DFT results

Task: estimate the rev-vdW-DF2//r2SCAN+rVV10 result for the etch step H(g) → H (on the site's own Si), with the surface's Si-C parted (the first reaction of H• near the Si-O back bond of (*CH2)2(*O)SiF; CH2 in place of two of the site's O neighbours) on OH-terminated SiO$_{2}$(101) (α-cristobalite, single silanols, 4.9 OH nm⁻²) (1.63 nm² slab model) (remark: not checked against measurements).
Answer: adsorption energy before reaction (negative if bound) -0.10 eV and reaction energy (from the separated reactants to the product) 0.10 eV